Calculated properties

* surface reaction Mo(NH₂)(HI)(ads) → Mo(NH₂)(ads) + HI(ads) on Mo/N-terminated β-Mo₂N(001): RPBE//rev-vdW-DF2 (remark: this method puts whole depositions too far uphill) ΔE_rxn (species adsorbed separately) 0.45 eV
* the reaction CH3CH2CH* → CH3CH2C* + H* on Rh(211): optB88-vdW//rev-vdW-DF2 (remark: not checked against measurements) ΔE_rxn (species adsorbed separately) -0.50 eV
* *NH₃ → *NH₂ + *H on C₂H₅*-precovered Ru(10-15), 5.9 C₂H₅* nm⁻², 1.35 nm² of surface per periodic cell: optB88-vdW//rev-vdW-DF2 (remark: not checked against measurements; the layer rearranges into a lower form than its reference; the layer has a lower arrangement that the search missed; the search may have missed a lower arrangement of the layer) ΔE_rxn (species adsorbed separately) -0.38 eV
* reaction Rh(Me-amd)(CO)2* → Rh(CO)2* + Me-amd* on Si-terminated MnP-type RhSi(011) (axes b < a < c), Me-amd: N,N'-dimethylacetamidinate: rev-vdW-DF2 (remark: this method puts whole depositions too far uphill) ΔE_rxn (species adsorbed separately) -0.69 eV
* process Al(Me-amd)(CH₃)₂_ad → Al(Me-amd)(CH₃)_ad + CH₃_ad on the Al/Ni-terminated NiAl(110) slab, Me-amd: N,N'-dimethylacetamidinate: rev-vdW-DF2 (remark: this method puts whole depositions too far uphill) ΔE_rxn (species adsorbed separately) 0.05 eV
* Al₂SiO₅ (amorphous), reaction Si-O + HF → Si-F + H-O of one molecule with one Si-O bond, at one 1.72 Å bond between the attacked Si (bonded to 5 O) and the leaving O (bonded to 1 Si and 2 Al, at 98° and 132° to the bond), selected for its low transition state: r2SCAN+rVV10 (remark: this method missed its lab check on reaction energies; a learned potential made the glass; the search is unsure in glasses with a metal; the molecule splits at another bond first) net reaction energy E_rxn (reference: molecule in vacuum and empty glass matrix, negative values favorable) -0.59 eV
* bare TiN(100) slab, reaction PhSH → SH* + C6H5* (PhSH = benzenethiol), cell footprint 1.16 nm²: RPBE//r2SCAN+rVV10 (remark: not checked against measurements) ΔE_rxn (separated reactants → adsorbed products) 0.04 eV
* reaction IrCl(CO)₃* + AlCl₂* → Ir(CO)₃* + AlCl₃* on the Al/Ir-terminated IrAl(110) surface: rev-vdW-DF2 (remark: this method puts whole depositions too far uphill) ΔE_rxn (species adsorbed separately) -0.57 eV
* α-cristobalite SiO₂(101) with single silanols (one OH per surface Si) at 4.9 per nm², reaction O-Hf(NEt2)3* → O-Hf(NEt2)(NEtCHMe)* + HNEt2 (hydrogen transfer between ligands; following O-H* + Hf(NEt2)4 → O-Hf(NEt2)3* + HNEt2; the grafted Hf is bonded to one O and one OH of the surface), cell cross-section 1.63 nm² parallel to the surface: r2SCAN+rVV10 (remark: not checked against measurements; other bonds change too) ΔE to the non-interacting products (reaction energy) 1.93 eV, ΔEr to the adsorbed product state, prior to desorption 0.80 eV, E_des of the gaseous product 1.13 eV
* Al(N(CH₃)₂)Cl₂* → AlCl₂* + N(CH₃)₂* on the Al-terminated γ-TiAl(110) surface: optB88-vdW//rev-vdW-DF2 (remark: this method puts whole depositions too far uphill) ΔE_rxn (species adsorbed separately) 0.43 eV
* splitting of surface-bound MoF into adsorbed molybdenum and fluorine atoms on Si-terminated Mo₃Si(110): RPBE//rev-vdW-DF2 (remark: this method puts whole depositions too far uphill) ΔE_rxn (species adsorbed separately) 0.49 eV
* reaction Al(acac)(CH3)* → Al(CH3)* + acac* on Co(0001), acac: acetylacetonate: RPBE//rev-vdW-DF2 (remark: this method puts whole depositions too far uphill) ΔE_rxn (species adsorbed separately) 0.65 eV